With r²SCAN, we obtain for the GaNi8Co7 (1 1 2) surface (space group Pmm2, no. 25) a surface energy per unit area of 2.39 J/m2. With r2SCAN+rVV10, we obtain for the (010) surface of CsFeAlH6 (space group C2/m) (no spin) a surface energy per unit area of 0.20 J/m2. With r²SCAN, we obtain for the Cu3Ba4Si20 clathrate (1 0 0) surface a surface energy per unit area of 1.04 J/m2. With r2SCAN+rVV10, we obtain for the HfPb2Se4 (0 1 0) surface (space group Pbam, no. 55) a surface energy per unit area of 0.31 J/m2. Calculations on the CuFeSc2 (1 1 1) surface (space group Fm-3m, no. 225) with r²SCAN yield a surface energy per unit area of 1.54 J/m2. Calculations on the L10 GaMn (2 0 1) surface (space group P4/mmm, no. 123) with r²SCAN yield a surface energy per unit area of 1.39 J/m2. With r²SCAN, we obtain for the TaLuPbSrO6 (1 0 0) surface (space group P2_1, no. 4) a surface energy per unit area of 1.25 J/m2. With r2SCAN+rVV10, we obtain for the (100) surface of Ag3VSe4 (space group P-43m) a surface energy per unit area of 0.40 J/m2. With r²SCAN, we obtain for the (10-11) surface of MgBeSi2C3 (space group P63/mmc) a surface energy per unit area of 2.18 J/m2. Calculations on the ZnY2As4 (1 1 0) surface (space group P-4m2, no. 115) with GGA-PBEsol yield a surface energy per unit area of 0.93 J/m2. With r²SCAN, we obtain for the Ru2ZrSc (1 1 0) surface (space group Fm-3m, no. 225) a surface energy per unit area of 2.31 J/m2. With r²SCAN, we obtain for the (11-21) surface of AlGe2Si2As (space group P3m1) (remark: may be polar) a surface energy per unit area of 1.20 J/m2. With r²SCAN, we obtain for the Ga2La2PbBaO8 (1 0 0) surface (space group P2_1, no. 4) a surface energy per unit area of 0.92 J/m2. With r²SCAN, we obtain for the Ge3P4 (1 0 0) surface (space group Pnma, no. 62) (remark: may be polar) a surface energy per unit area of 0.34 J/m2. With r2SCAN+rVV10, we obtain for the (201) surface of Mg3As2 (space group P42/nmc) a surface energy per unit area of 0.80 J/m2. With r²SCAN, we obtain for the In2La3Ca3 (10-11) surface (space group R-3m, no. 166) a surface energy per unit area of 0.70 J/m2. Calculations on the AlRh4Mg3 (0001) surface (space group R-3m, no. 166) with r²SCAN yield a surface energy per unit area of 2.07 J/m2. With r²SCAN, we obtain for the Y4Si3H4Br4F10 (1 -1 2) surface (space group P-1, no. 2) (remark: may be polar) a surface energy per unit area of 0.40 J/m2. Calculations on the Al3Os5 (0 0 1) surface (space group P4/mmm, no. 123) with r²SCAN yield a surface energy per unit area of 2.08 J/m2. With r²SCAN, we obtain for the SnGe (11-20) surface (space group P6_3mc, no. 186) a surface energy per unit area of 0.74 J/m2. With r²SCAN, we obtain for the ZnCd3Se4 (1 0 0) surface (space group P-43m, no. 215) a surface energy per unit area of 0.50 J/m2. Calculations on the (001) surface of K2HgZn2SnTe6 (space group C2/c) with r2SCAN+rVV10 yield a surface energy per unit area of 0.25 J/m2. With r2SCAN+rVV10, we obtain for the (111) surface of Mg4CuAg3Sb4 (space group I-4c2) a surface energy per unit area of 0.79 J/m2. Calculations on the (11-23) surface of MoZn2 (space group P63/mmc) with GGA-PBEsol yield a surface energy per unit area of 2.18 J/m2.